Calculated properties

Calculations on a polycrystalline hcp Ru interconnect line with a 2 nm nonconducting liner (trench AR 2, 295 K, non-specular walls, grains one line-width long) with r²SCAN + a Boltzmann-Landauer line model (remark: not checked against measurements; some of the line model's inputs missed their lab checks; the functionals differ widely on the bulk resistivity; the grain boundaries' resistance may not be converged) yield a R_line per unit length at trench CD = 10 nm of 2210 Ω/μm, a R_line per unit length at trench CD = 15 nm of 520 Ω/μm, a R_line per unit length at trench CD = 20 nm of 215 Ω/μm and a R_line per unit length at trench CD = 50 nm of 19.4 Ω/μm.

With LAK + a Boltzmann-Landauer line model, we obtain for a polycrystalline bcc W interconnect line with a 1 nm nonconducting liner (trench AR 2, 295 K, non-specular walls, grains one line-width long) (remark: not checked against measurements; some of the line model's inputs missed their lab checks) a R_line per unit length at trench CD = 8 nm of 5400 Ω/μm, a R_line per unit length at trench CD = 10 nm of 2510 Ω/μm, a R_line per unit length at trench CD = 15 nm of 685 Ω/μm, a R_line per unit length at trench CD = 20 nm of 289 Ω/μm, a R_line per unit length at trench CD = 50 nm of 23.7 Ω/μm and a R_line per unit length at trench CD = 12 nm of 1380 Ω/μm.

With LAK + a Boltzmann-Landauer line model, we obtain for a polycrystalline fcc Au interconnect line with no liner (trench AR 2, 295 K, non-specular walls, grains one line-width long) (remark: not checked against measurements; some of the line model's inputs missed their lab checks; the functionals differ widely on the bulk resistivity; the grain boundaries' resistance may not be converged; the grain boundaries' resistance may depend on the cell) a R_line per unit length at trench CD = 8 nm of 1220 Ω/μm, a R_line per unit length at trench CD = 10 nm of 669 Ω/μm, a R_line per unit length at trench CD = 15 nm of 232 Ω/μm, a R_line per unit length at trench CD = 20 nm of 112 Ω/μm and a R_line per unit length at trench CD = 50 nm of 12.7 Ω/μm.

With PBEsol + a Boltzmann-Landauer line model, we obtain for a polycrystalline bcc Mo interconnect line with no liner (trench AR 2, 295 K, non-specular walls, grains one line-width long) (remark: not checked against measurements; some of the line model's inputs missed their lab checks; the grain boundaries' resistance may not be converged) a R_line per unit length at trench CD = 8 nm of 1700 Ω/μm, a R_line per unit length at trench CD = 10 nm of 922 Ω/μm, a R_line per unit length at trench CD = 15 nm of 311 Ω/μm, a R_line per unit length at trench CD = 20 nm of 147 Ω/μm and a R_line per unit length at trench CD = 50 nm of 15.5 Ω/μm.

With LAK + a Boltzmann-Landauer line model, we obtain for a polycrystalline L12 Al3Sc interconnect line with a 0.5 nm nonconducting liner (trench AR 2, 295 K, non-specular walls, grains one line-width long) (remark: not checked against measurements; some of the line model's inputs missed their lab checks; the grain boundaries' resistance may depend on the cell) a R_line per unit length at trench CD = 8 nm of 4270 Ω/μm, a R_line per unit length at trench CD = 10 nm of 2140 Ω/μm, a R_line per unit length at trench CD = 15 nm of 640 Ω/μm, a R_line per unit length at trench CD = 20 nm of 281 Ω/μm and a R_line per unit length at trench CD = 50 nm of 24.5 Ω/μm.

With LAK + a Boltzmann-Landauer line model, we obtain for a polycrystalline RhAl line of CsCl type with a 1 nm non-conducting liner (trench AR 2, 295 K, non-specular walls, grains one line-width long) (remark: not checked against measurements; some of the line model's inputs missed their lab checks; the grain boundaries' resistance may not be converged) a R_line per unit length at trench CD = 8 nm of 11300 Ω/μm, a R_line per unit length at trench CD = 10 nm of 5120 Ω/μm, a R_line per unit length at trench CD = 15 nm of 1330 Ω/μm, a R_line per unit length at trench CD = 20 nm of 539 Ω/μm, a R_line per unit length at trench CD = 50 nm of 36.3 Ω/μm and a R_line per unit length at trench CD = 12 nm of 2760 Ω/μm.

With LAK + a Boltzmann-Landauer line model, we obtain for a polycrystalline C54 TiSi2 interconnect line with no liner (trench twice as deep as wide, 295 K, diffuse walls, grains as long as the conductor is wide) (remark: not checked against measurements; some of the line model's inputs missed their lab checks) a R_line per unit length at trench CD = 8 nm of 3680 Ω/μm, a R_line per unit length at trench CD = 10 nm of 1980 Ω/μm, a R_line per unit length at trench CD = 15 nm of 662 Ω/μm, a R_line per unit length at trench CD = 20 nm of 311 Ω/μm and a R_line per unit length at trench CD = 50 nm of 32.0 Ω/μm.

Calculations on a polycrystalline fcc Ir interconnect line with no liner (trench AR 2, 295 K, non-specular walls, grains one line-width long) with r²SCAN + a Boltzmann-Landauer line model (remark: not checked against measurements; some of the line model's inputs missed their lab checks; the functionals differ widely on the bulk resistivity) yield a R_line per unit length at trench CD = 8 nm of 1220 Ω/μm, a R_line per unit length at trench CD = 10 nm of 670 Ω/μm, a R_line per unit length at trench CD = 15 nm of 232 Ω/μm, a R_line per unit length at trench CD = 20 nm of 112 Ω/μm and a R_line per unit length at trench CD = 50 nm of 12.7 Ω/μm.